Crystal; System; Functional; Remark; Bader charge on the adsorbate (net) [e]; Work function change upon adsorption, ΔΦ [eV]; Highest harmonic vibrational frequency of the adsorbate [cm⁻¹]
COOH on C2H5-precovered Ru(0001) (4.9 C2H5/nm²); 1.02 nm² cell; rev-vdW-DF2; "the layer has a lower arrangement that the search missed; the search may have missed a lower arrangement of the layer"; -0.50; 0.21; 3558